Calculated properties

- indium telluride In₂Te₃ in R3̄m, free-standing 2D crystal, 2L: PBE+D3 mean density of states in a window of roughly ±0.2 eV centred on E_F 0.340 states/eV per atom
- delta′-NbN: DFT (PBE) mean density of states in a window of roughly ±0.2 eV centred on E_F 0.205 states/eV per atom, avg. Fermi velocity v_F 4.463 10⁵ m/s
- Th₃B₂C₃ in P2/m, (110) facet, 5.2 Å thick layer: r2SCAN meta-GGA mean density of states in a window of roughly ±0.2 eV centred on E_F 0.281 states/eV per atom
- AuIn intermetallic in P4/mmm, (110) facet, 8.0 Å thick layer: DFT (PBE) mean density of states in a window of roughly ±0.2 eV centred on E_F 0.321 states/eV per atom
- Nb₂AsP in Imm2, (100) facet, 10.2 Å thick layer: WC mean density of states in a window of roughly ±0.2 eV centred on E_F 0.606 states/eV per atom
- Nb2MoSi6 in C222: r2SCAN meta-GGA mean density of states in a window of roughly ±0.2 eV centred on E_F 0.293 states/eV per atom
- tungsten ruthenium nitride WRuN in P4/nmm, (100) facet, 7.0 Å thick layer: r2SCAN meta-GGA mean density of states in a window of roughly ±0.2 eV centred on E_F 0.620 states/eV per atom
- YInCl2 in R3m: PBE+D3(BJ) mean density of states in a window of roughly ±0.2 eV centred on E_F 1.034 states/eV per atom, avg. Fermi velocity v_F 1.666 10⁵ m/s
- CoPdGeSi in P21, (001) surface, 14.1 Å film: DFT (PBE) mean density of states in a window of roughly ±0.2 eV centred on E_F 0.477 states/eV per atom
- TaSn₂S₅Se in Cm, free-standing 2D crystal, 2L: r²SCAN+rVV10 mean density of states in a window of roughly ±0.2 eV centred on E_F 0.195 states/eV per atom
- Pd₃In intermetallic, thin (100)-oriented layer, film thickness ca. 8 Å, Miller indices {110} in the underlying tetragonal lattice, Ta substitution at the outermost In positions: DFT (PBE) mean density of states in a window of roughly ±0.2 eV centred on E_F 0.631 states/eV per atom
- hafnium phosphide HfP in Fm3̄m: DFT-LDA mean density of states in a window of roughly ±0.2 eV centred on E_F 0.416 states/eV per atom, avg. Fermi velocity v_F 8.817 10⁵ m/s
- iron nickel boride FeNiB in Ima2, (010) facet, 10.0 Å thick layer: vdW-DF-cx mean density of states in a window of roughly ±0.2 eV centred on E_F 0.788 states/eV per atom, spin polarisation of the electronic states near the Fermi level -45.55 %, maximum spin magnetic moment on a single atom 2.794 μ_B
- RuNi in P4/mmm, (110) surface, 12.8 Å film: DFT (PBE) mean density of states in a window of roughly ±0.2 eV centred on E_F 1.579 states/eV per atom
- Cu2TlSe2 in I4/mmm, (100) surface, 7.6 Å film: DFT (PBEsol) mean density of states in a window of roughly ±0.2 eV centred on E_F 0.542 states/eV per atom
- FeCoPd₂ intermetallic in Pmmm, (110) facet, 8.7 Å thick layer: DFT (PBE) mean density of states in a window of roughly ±0.2 eV centred on E_F 0.940 states/eV per atom, spin polarisation of the electronic states near the Fermi level -72.05 %, maximum spin magnetic moment on a single atom 3.086 μ_B